Calculated properties

lutetium mercury fluoride (Lu2HgF8) (Cm) | DFT-r2SCAN | E_f: -3.59 eV atom⁻¹